the pre-reaction complex of the gas-phase protolysis Ga(C2H5)2(CH3O) + CH3OH → Ga(C2H5)(CH3O)2 + C2H6 (spin multiplicity 1) was studied in ωB97X-D3(BJ), where its distance between the H and C atoms that become bonded in the reaction equals 3.49 Å and its Mayer bond order of the H–C bond formed in the reaction equals 0.00.

Within ωB97X-D3(BJ), the product complex of the gas-phase protolysis Ni(CH2CHCH2)Cp + H2O2 → Ni(OOH)Cp + CH3CHCH2 (spin multiplicity 1) is found to have a distance between the H and C atoms that become bonded in the reaction of 1.10 Å and a Mayer bond order of the H–C bond formed in the reaction of 0.95.

Within ωB97X-D3(BJ), the product complex of the gas-phase protolysis NbCp(CO)4 + HCOOH → Nb(HCOO)(CO)4 + CpH (singlet) is found to have a distance between the H and C atoms that become bonded in the reaction of 1.10 Å and a Mayer bond order of the H–C bond formed in the reaction of 0.93.

the transition state of the gas-phase protolysis Pt(MeCp)(CH3)3 + CH3SH → Pt(CH3S)(MeCp)(CH3)2 + CH4 (on the singlet surface) was studied in ωB97X-D3(BJ), where its forming H–C bond length equals 1.48 Å and its Mayer bond order (MBO) of the H–C bond being formed equals 0.34.